We ran r2SCAN on monoclinic K4ThO4 in C2/m and found that its calculated density is 4.00 g/cm3, its formation energy with respect to competing phases is 25 meV per atom and its atomisation energy per atom is 4.54 eV per atom.
We ran PBE on UZn3P3 in P63/mmc and found that its calculated density is 6.44 g/cm3, its formation energy with respect to competing phases is 36 meV per atom, its atomisation energy per atom is 3.28 eV per atom and its density of states at the Fermi level is 0.44 per eV per atom.